First-principles data

Ti$_{4}$Ta$_{2}$In (C2/m) was studied in r²SCAN, where its nearest neighbours (Ti–Ta) equals 2.80 Å, its nearest neighbours (Ti–Ti) equals 2.82 Å and its nearest neighbours (In–In) equals 2.87 Å.